First-principles data

r²SCAN predicts that Fe₂N₃P in Cmc2₁ has a modulus of elasticity in shear of 69 GPa and an elastic modulus of 183 GPa.
r²SCAN gives B₁₂Ga₄Hf₁₂Sn₅(0001) in P321 (remark: on (0001), O next to Ga, H to Sn) a r2SCAN activation energy for H₂O dissociation from the gas phase of 0.07 eV, a r2SCAN E_act for H₂O_ads dissociation of 0.73 eV, an ETS for H₂O dissociation in r2SCAN of 0.07 eV and a r2SCAN dissociative adsorption energy of H₂O (adjacent fragments) of -0.53 eV.
r2SCAN+rVV10 gives Ag₃Al₃Hg₂Te₈ in P4̄ a formation energy of -0.33 eV atom⁻¹.
r²SCAN predicts that FeGa₂Ni₁₅Sb₂ in R3̄m has a magnetic moment per atom of 0.36 Bohr magnetons per atom.